Computed values

r2SCAN meta-GGA gives an O atom (bonded to 2 In, 1 Ga and 1 Zn; 2.91 Å from the defect) at interstitial H (charge -1; as H on metal; nearest metals In at 1.8 Å, Zn at 2.0 Å, In at 2.8 Å, In at 2.9 Å and Ga at 2.9 Å) in amorphous In-Ga-Zn oxide (In:Ga:Zn = 2:1:1) (remark: such values missed their lab check; a learned potential made the glass; usually not the lowest form at this charge) a ¹⁷O quadrupole coupling constant (C_Q) of 2.73 MHz and an electric field gradient asymmetry parameter of 0.66. HSE06 on r2SCAN geometries predicts that an O atom (bonded to 2 In and 1 Ga; 3.66 Å from the defect) at an O vacancy (charge +2; the missing O was bonded to 2 In and 1 Zn; nearest metals Zn at 2.1 Å, In at 2.4 Å, In at 2.4 Å, Zn at 3.0 Å and In at 3.3 Å) in amorphous phase of In-Ga-Zn-O with 5:1:6 cation stoichiometry (remark: such values missed their lab check; a learned potential made the glass; includes a lasting rearrangement of the glass) has a ¹⁷O quadrupole coupling constant (C_Q) of 4.29 MHz. r2SCAN meta-GGA predicts that an O atom (bonded to 2 In, 1 Ga and 1 Zn; 3.32 Å from the defect) at interstitial H (charge -1; as a hydroxyl; nearest metals Ga at 2.5 Å, In at 2.6 Å, In at 2.8 Å, In at 2.8 Å and In at 3.1 Å) in low-density non-crystalline InGaZnO4 (mass density 5.24 g/cm³) (remark: such values missed their lab check; a learned potential made the glass; metals trap two of the electrons, and in HSE06 such forms are almost never as stable as charge +1) has a ¹⁷O quadrupole coupling constant (C_Q) of 4.37 MHz and an electric field gradient asymmetry parameter of 0.49. r2SCAN with semicore states predicts that an O atom (bonded to 2 In and 1 Ga at 1.84 to 2.16 Å) in In-Ga-O in the amorphous phase (In:Ga at. ratio 1:1) (defect-free, melt-quenched sample 1) (remark: such values missed their lab check; a learned potential made the glass) has a ¹⁷O quadrupole coupling constant (C_Q) of 3.90 MHz. HSE06 on r2SCAN geometries predicts that an O atom (bonded to 3 In and 1 Ga at 1.85 to 2.40 Å) in amorphous phase of In-Ga-Zn-O with 5:1:3 cation stoichiometry (defect-free, melt-quenched sample 1) (remark: such values missed their lab check; a learned potential made the glass) has a ¹⁷O quadrupole coupling constant (C_Q) of 2.68 MHz. LAK on r2SCAN geometries predicts that an O atom (bonded to 2 In and 1 Zn; 3.21 Å from the defect) at an O vacancy holding one H (charge -1; as H on metal; the missing O was bonded to 1 In, 1 Ga and 2 Zn; nearest metals In at 1.7 Å, In at 2.1 Å, Zn at 2.2 Å, Ga at 2.7 Å and Zn at 3.2 Å) in amorphous phase of In-Ga-Zn-O with 1:1:2 cation stoichiometry (remark: such values missed their lab check; a learned potential made the glass; metals trap two of the electrons, and in HSE06 such forms are almost never as stable as charge +1; includes a lasting rearrangement of the glass; the sign means little, as η is near 1) has a ¹⁷O quadrupole coupling constant (C_Q) of 1.93 MHz. LAK on r2SCAN geometries predicts that an O atom (bonded to 2 In and 1 Zn at 1.90 to 2.06 Å) in amorphous phase of In-Ga-Zn-O with 3:1:2 cation stoichiometry (defect-free, melt-quenched sample 1) (remark: such values missed their lab check; a learned potential made the glass) has a ¹⁷O quadrupole coupling constant (C_Q) of 4.94 MHz. LAK on r2SCAN geometries gives an O atom (bonded to 2 In and 2 Zn at 1.97 to 2.21 Å) in amorphous phase of In-Ga-Zn-O with 4:1:1 cation stoichiometry (defect-free, melt-quenched sample 4) (remark: such values missed their lab check; a learned potential made the glass) a ¹⁷O quadrupole coupling constant (C_Q) of 1.86 MHz. r2SCAN meta-GGA gives an O atom (bonded to 2 Ga and 1 Zn; 3.93 Å from the defect) at interstitial H (charge -1; as H on metal; nearest metals Ga at 1.7 Å, Ga at 2.0 Å, Ga at 2.2 Å, Ga at 2.7 Å and Ga at 2.9 Å) in Ga-Zn-O in the amorphous phase (Ga:Zn at. ratio 5:1) (remark: such values missed their lab check; a learned potential made the glass; usually not the lowest form at this charge) a ¹⁷O quadrupole coupling constant (C_Q) of 4.79 MHz and an electric field gradient asymmetry parameter of 0.33. r2SCAN with semicore states gives an O atom (bonded to 1 In, 2 Ga and 1 Zn at 1.89 to 2.61 Å) in amorphous phase of In-Ga-Zn-O with 4:2:3 cation stoichiometry (defect-free, melt-quenched sample 2) (remark: such values missed their lab check; a learned potential made the glass) a ¹⁷O quadrupole coupling constant (C_Q) of -3.38 MHz. HSE06 on r2SCAN geometries gives an O atom (bonded to 3 Ga; 2.71 Å from the defect) at an O vacancy holding one H (charge +1; as H on metal; the missing O was bonded to 3 Ga; nearest metals Ga at 1.7 Å, Ga at 1.9 Å, Ga at 2.0 Å, Zn at 3.5 Å and Zn at 3.5 Å) in amorphous In-Ga-Zn oxide (In:Ga:Zn = 1:3:2) (remark: such values missed their lab check; a learned potential made the glass) a ¹⁷O quadrupole coupling constant (C_Q) of 6.42 MHz. LAK on r2SCAN geometries gives an O atom (bonded to 3 Ga at 1.83 to 1.93 Å) in amorphous In-Ga oxide (In:Ga = 1:5) (defect-free, quenched sample 1) (remark: such values missed their lab check; a learned potential made the glass) a ¹⁷O quadrupole coupling constant (C_Q) of 3.98 MHz.